{"formula": "InGaZnO4 with an amorphous structure", "case": "Ga atom (bonded to 5 O; 2.67 Å from the defect) at interstitial H (charge -1; as a hydroxyl; nearest metals Zn at 2.3 Å, Ga at 2.3 Å, In at 2.6 Å, Ga at 2.7 Å and Ga at 3.2 Å)", "xc": "HSE06 on r2SCAN geometries", "remark": "such values missed their lab check; a learned potential made the glass; it may ionize in a larger cell; metals trap two of the electrons, and in HSE06 such forms are almost never as stable as charge +1; includes a lasting rearrangement of the glass", "⁷¹Ga quadrupolar coupling constant C_Q [MHz]": 22.7}
{"formula": "thermally activated (plasma-free) ALD of WSi2 on tetragonal WSi2(112) with Si termination, exposures in the order WF6, SiCl4, H2", "case": "doses: 10 Pa for 2 s then 100 Pa for 10 s then 100 Pa for 10 s, with 5 s purges", "xc": "a mean-field microkinetic model on optB88-vdW//rev-vdW-DF2 (worse than guessing on published processes)", "remark": "this model missed its lab check; some by-products' volatility is assumed; saturation is unsure, as dense layers rebuild the surface; no growth of WSi2; that may be false, as this functional puts deposition too far uphill; not yet steady", "net areal density of Si atoms added per cycle at 200 °C [atoms/nm²]": 0.00, "net areal density of W atoms added per cycle at 200 °C [atoms/nm²]": 0.0078}
{"formula": "4H-silicon carbide", "sg": "No. 186", "case": "W dopant on a Si site, 4H polytype, charge 0, spin 1, on the quasi-cubic site of Si, about C3v symmetry, nucleus: C with 3 Si at 1.87 to 1.88 Å and 1 W at 2.07 Å, 2.07 Å from the atom with the most spin", "xc": "r2SCAN on HSE06 geometries", "remark": "in a test radical the isotropic part was over 25% off the all-electron value", "¹³C Fermi contact term a [MHz]": -10.9, "dipolar ¹³C hyperfine coupling constant T (A∥ = a_iso + 2T) [MHz]": -0.17}
{"formula": "Sb on free-standing 1L h-BN with a V_B whose 3 under-coordinated rim atoms are replaced by O", "case": "at the transition state for passing through", "xc": "r2SCAN+rVV10", "sheet distortion energy (E_dist) [eV]": 7.85}
{"formula": "surface-fluorinated monoclinic HfO2(-111) (F coverage: 18.3 atoms/nm²)", "case": "reaction Hf(CO)* + 4 F* → Hf vacancy + HfF4(CO)(g) at a top Hf atom (originally bonded to already come out onto the surface, 6.3 Å from its site, and has 6 F), in a rebuilt form of the surface, 1.31 nm² cell", "xc": "HSE06-D3(BJ)//r2SCAN+rVV10", "remark": "not checked against measurements; a state may be metastable; the surface has many rebuilt forms, and lower ones may exist; the surface is metastable, as it has a lower form", "etch product desorption energy [eV]": 2.46}
{"formula": "slab model of the monoclinic Hf0.5Zr0.5O2 (111) surface (P21/c, free-standing, 2 cation layers)", "case": "Hf and Zr in alternate planes, with 4 × (O replaced by 2 F) on each face per 49 Å² cell", "xc": "HSE06 on r2SCAN+rVV10 geometries", "remark": "not checked against measurements; it may have no barrier to the lower form; only metastable; the k-mesh can miss a band edge", "surface ionization potential on the side where the vacuum level lies higher [eV]": 11.20, "ionization energy of the surface with the lower vacuum level [eV]": 11.18, "electron affinity (EA) at the higher-vacuum-level face [eV]": 4.90, "E_vac − E_CBM on the side where the vacuum level is lower [eV]": 4.88, "computed energy gap (counting any surface states) [eV]": 6.30}
{"formula": "1,3-CHD* → cyclo[CH2CHCHCHCHCH]* + H* on the Ir(211) surface", "case": "chd: 1,3-cyclohexadiene", "xc": "harmonic transition-state theory on RPBE//rev-vdW-DF2", "log10(k1/s⁻¹), forward step, T = 200 °C": 6.3, "log10(k1/s⁻¹), forward step, T = 300 °C": 7.4, "log10(k1/s⁻¹), forward step, T = 400 °C": 8.2, "base-10 logarithm of the per-site reverse rate constant in s⁻¹ at 300 °C and unit coverages": 4.5, "log10 of the reactive sticking probability at 300 °C": 0.0}
{"formula": "pristine W(100)", "case": "one impact of a neutral 15 eV He atom, incident along the normal, on a line that passes 0.53 Å from W at the top and 1.73 Å from W 1.5 Å below the top, slab at 0 K, depths below the host's highest atom, negative above it", "xc": "r2SCAN molecular dynamics", "remark": "one trajectory, not a mean", "projectile kinetic energy at 14.3 fs [eV]": 12.61, "projectile kinetic energy at 16.9 fs [eV]": 13.26, "projectile kinetic energy at 22 fs [eV]": 13.92, "projectile kinetic energy at 24.5 fs [eV]": 14.09, "projectile kinetic energy at 27 fs [eV]": 14.17, "projectile kinetic energy at 32 fs [eV]": 14.22}
{"formula": "ScAu4", "sg": "No. 87", "case": "r2SCAN structure", "xc": "r2SCAN + spin-orbit coupling", "mean Fermi velocity vF [×10⁵ m/s]": 7.38}
{"formula": "(0001) face of wurtzite-structure ZnO after hydroxylation, carrying 5.6 OH bridges per nm²", "case": "C atom (in C2H6Al; bonded to 3 H and Al; C-Al 1.96 Å) of reacted AlMe2Cl (split into C2H6Al (on O) and Cl (on Zn)), coverage 0.92 per nm²", "xc": "PBEsol ΔSCF on r2SCAN+rVV10 geometries", "remark": "not checked against measurements; the slab has an unscreened polarization field; other products may be lower", "C 1s core-level shift (CLS) referenced to C coordinated by 3 H and Al in the free AlMe2Cl molecule [eV]": -3.56}
{"formula": "amorphous indium gallium zinc oxide with an atomic ratio of In:Ga:Zn = 4:2:3", "case": "In atom (bonded to 4 O; to 5 O without the defect; 2.57 Å from the defect) at an O vacancy (charge +2; the missing O was bonded to 4 In; nearest metals In at 2.3 Å, In at 2.3 Å, In at 2.6 Å, In at 2.6 Å and In at 3.3 Å)", "xc": "HSE06 on r2SCAN geometries", "remark": "such values missed their lab check, which had only other elements; a learned potential made the glass; the sign means little, as η is near 1", "quadrupole coupling constant C_Q of ¹¹⁵In [MHz]": 199}
{"formula": "gas-phase ion-pair formation e⁻ + ZnMe(CF3) → Zn(CF3)⁻ + CH3⁺ + e⁻", "xc": "PBE0-D3(BJ)//ωB97X-D3(BJ)", "remark": "not checked against measurements", "thermochemical onset at 0 K [eV]": 11.40}
{"formula": "Si(111), H-capped at every top Si atom, with F in place of 2.6 H per nm²", "case": "1.15 nm² cell", "xc": "HSE06//r2SCAN+rVV10", "remark": "r2SCAN+rVV10 missed its lab check on level shifts", "vacuum potential energy step change from the unmodified surface, relative to the deep-slab potential [eV]": 0.66}
{"formula": "gas-phase dissociative ionization e⁻ + InMe3(OH2) → InMe2(OH2)⁺ + CH3 + 2 e⁻", "xc": "B2GP-PLYP-D3(BJ)//ωB97X-D3(BJ)", "remark": "not checked against measurements", "thermochemical onset at 0 K [eV]": 7.84}
{"formula": "h-BN", "sg": "P63/mmc", "case": "Na on B's site", "xc": "G₀W₀@r2SCAN + r2SCAN+rVV10 relaxation energies", "remark": "the host's gap may be too narrow; not converged with the cell's size; not checked against measurements", "ε(-1/-2) − Ev [eV]": 3.95}
{"formula": "substitutional defect Ir_Mo in an unsupported 2H-MoTe2 sheet one monolayer thick", "xc": "HSE", "most stable charge state for EF at midgap [e]": 0.00, "most positive thermodynamically stable charge [e]": 1, "lower end of the range of stable charges [e]": -1}
{"formula": "ruthenium", "sg": "No. 194", "case": "Nb replacing Ru at the peak of the γ-surface path for a 1/3[1-100] displacement on (0001)", "xc": "RPBE on r2SCAN geometries", "remark": "not checked against measurements", "E_seg at the site nearest the fault plane, negative for binding [eV]": -0.312}
{"formula": "Ga vacancy near the interface of Al2O3 on GaN(0001)", "case": "6.1 Å into the GaN from interface 1, the Ga face, (0001), of GaN against Al2O3, at a site bonded to 4 N", "xc": "HSE", "remark": "one site in one model; the defect moves or rebonds away from this site", "net spin moment, q = +4 [μB]": 1, "shortest N–N internuclear distance across the vacancy with defect charge q = +4 [Å]": 1.42, "peak single-atom spin from Hirshfeld population analysis, on N, in the +4 charge state [μB]": 0.42}
{"formula": "gaseous Fe(OH)(Me-amd)⁺", "case": "sextet, cation of: (N,N'-dimethylacetamidinato)(hydroxo)iron", "xc": "r2SCAN-D4//ωB97X-D3(BJ)", "remark": "the quartet is spin-contaminated, so the true gap may differ much", "change in electronic energy from sextet to quartet [eV]": 0.76}
{"formula": "α-quartz silica", "case": "Pt interstitial defect, net spin 1 μB at charge -1 and 0 μB at charge -2, in a metastable form at charge -2", "xc": "r²SCAN", "remark": "one charge is never the lowest (negative U); this method missed its lab check", "ε(-1/-2) − Ev [eV]": 5.24, "Ec − ε(-1/-2) [eV]": 1.36}
{"formula": "TiN(111), with a full layer of O in the places of the next N, and H on one O in three", "case": "surface O atom (bonded to 3 Ti, and to Hf of the adsorbate; level with the adsorbate-free surface's top heavy atom) beside the adsorbed product of the step O-H* + Hf(NMe2)4 → O-Hf(NMe2)3* + HNMe2, coverage 1.08 per nm²", "xc": "RPBE ΔSCF on r2SCAN+rVV10 geometries", "remark": "its lab check passed, but had no case like this; an idealized termination; the product may have lower forms", "oxygen 1s electron binding energy below the Fermi level after calibration against a single experimental peak [eV]": 530.89}
{"formula": "wurtzite Al0.67Sc0.33N:Ge with 12.5% cation-site substitution and 4.17% of cation sites vacant for charge compensation", "case": "stress-free, one quasi-random Al24Sc16Ge6N48 cell, uniform polarization reversal through the layered hexagonal structure", "xc": "HSE06 on r2SCAN+rVV10 geometries", "computed energy gap (at the transition state) [eV]": 3.06}
{"formula": "amorphous WO3, OH coverage 4.1 nm⁻² (native WOx model)", "case": "reaction [C2H3O2]* + Ru(EtCp)2 → EtCp* + [C2H3O2]Ru(EtCp) (Ru(EtCp)2 = bis(ethylcyclopentadienyl)ruthenium) at a full inhibitor layer of acetic acid (bound by AcOH + OH* → C2H3O2* + H2O; 3.4 per nm²), 1.46 nm² cell, gas at 10 Pa", "xc": "transition-state theory on HSE06-D3(BJ)//r2SCAN+rVV10", "remark": "not checked against measurements; from a constrained structure, not a true saddle; its electronic state is in doubt; one patch of a glass that a learned potential made; with estimated vibrations", "decadic logarithm of the rate coefficient in s⁻¹ for reaction out of the adsorbed state at 250 °C": -20.1}
{"formula": "(CH3)2NNH2 adsorbed on the Mo(110) surface precovered with 1.8 × 10^14 CH2CHCHCH2/cm²", "case": "1.12 nm² cell", "xc": "rev-vdW-DF2", "smallest bond length between N of the adsorbate and Mo of the surface [Å]": 2.29, "d_C–N of the adsorbed species [Å]": 1.48, "d(N–N) in the adsorbate [Å]": 1.47}